r2SCAN+rVV10 on rev-vdW-DF2 geometries gives an ordered monolayer of C6H6O (R-OH → RO* + ½ H2, R = phenyl) on clean Mo(110) (3.58 molecules per nm², 1 per cell) (remark: not checked against measurements; a ring has leant over, and binds through its carbons) a ΔE<sub>rxn</sub> per molecule (vs uncoated surface + gas, negative if favourable) of -2.13 eV.

optB88-vdW on rev-vdW-DF2 geometries predicts that an ordered monolayer of the carboxylic acid C12H24O2 (R-COOH → RCOO* + ½ H2, R = undecyl) on clean Rh(111) (4.02 molecules per nm², 1 per cell) (remark: not checked against measurements) has a ΔE<sub>rxn</sub> per molecule (vs uncoated surface + gas, negative if favourable) of -2.16 eV.

rev-vdW-DF2 predicts that an ordered monolayer of the carboxylic acid C19H38O2 (R-COOH → RCOO* + H*, R = octadecyl, H* on a surface anion) on bare tetragonal SrTiO3(001), SrO-ended (4.95 molecules per nm², 3 per cell) (remark: not checked against measurements) has a ΔE<sub>rxn</sub> per molecule (vs uncoated surface + gas, negative if favourable) of -3.43 eV and a reaction energy per unit area relative to the uncoated surface and gas-phase molecules (negative = favorable) of -17.0 eV/nm².

optB88-vdW on rev-vdW-DF2 geometries gives an ordered monolayer of the phosphonic acid C10H6F17O3P (R-PO(OH)2 → RPO3H* + ½ H2, R = 1H,1H,2H,2H-perfluorodecyl) on bare Pt(111) (3 molecules per nm², 1 per cell) (remark: not checked against measurements) a ΔE<sub>rxn</sub> per molecule (vs uncoated surface + gas, negative if favourable) of -2.05 eV.